DFT results

[r2SCAN+rVV10] Cs2HgS2 in Pbam: ρ = 4.86 g/cm^3, signed distance to the hull of all other phases (positive above) = -57 meV per atom, E_coh per atom = 2.74 eV/atom